Simulation summary

Task: estimate the r²SCAN with HSE06 band edges result for fluorine-site sulfur (SF) in tetragonal KHF₂ (remark: further charges may be stable).
Answer: number of unpaired electrons in the +3 charge state 0.00, number of unpaired electrons in the +2 charge state 1, number of unpaired electrons in the +1 charge state 0.00, number of unpaired electrons in the 0 charge state 1 and number of unpaired electrons in the -1 charge state 0.00

Q: What does DFT-HSE06 give for the aluminum–lithium complex (Al_Si–Liᵢ) in Si?
A: The association energy (Fermi energy at the valence band edge, positive means attraction) is 0.55 eV, the association energy (Fermi energy at mid-gap, positive means attraction) is 0.55 eV, the association energy (Fermi energy at the conduction band edge, positive means attraction) is 0.55 eV and the association energy (neutral pair from neutral constituents, positive means attraction) is 1.69 eV.

Q: What does r²SCAN+rVV10 give for a BaCuScTe₃(011) slab (Cmcm, #63) (Cu-terminated, with 2 Te beneath)?
A: The specific surface energy is 0.51 J m-2.

Q: What does r²SCAN with HSE06 band edges give for lanthanum-site zirconium (ZrLa) in La₄Si₂O₇S₃ (I4₁/amd, #141) (16h position, fractional coordinates 0, 0.01, 0.34, optimal growth conditions for forming this defect)?
A: The charge-state +2 formation energy (EF at the VB maximum) is -0.40 eV, the charge-state +1 formation energy (EF at the VB maximum) is -0.64 eV, the charge-state 0 formation energy (EF at the VB maximum) is 2.13 eV, the charge-state -1 formation energy (EF at the VB maximum) is 5.09 eV and the charge-state -3 formation energy (EF at the VB maximum) is 12.59 eV.